Calculated properties

* C dangling bond on a top-layer C_Si antisite back-bonded to three C atoms near the polar-face SiO2/4H-SiC interface (model 4), 0.9 Å into the 4H-SiC from interface 1, the Si face, (0001), of 4H-SiC against SiO2, total charge 0, reaction: among the atoms of C• + NH3, a step that breaks Si-N and forms C-N: LC-ωPBE (remark: one path at one site in one model; not checked against measurements) initial-state energy, EIS, with the lone neutral dangling bond and NH3 in the gas phase as the energy zero 0.41 eV
* Si dangling bond back-bonded to three Si atoms near the HfO2/Si(001) interface, 0.7 Å into the Si from interface 2, the lower (001) face of Si against HfO2, total charge 0, reaction: Si• + NH3 → Si-NH2 + H: HISS (remark: one path at one site in one model; the released atom ends up bonded, not free; not checked against measurements) initial-state energy, EIS, with the lone neutral dangling bond and NH3 in the gas phase as the energy zero -0.61 eV, energy of the final state with respect to the neutral dangling bond plus free NH3 -0.67 eV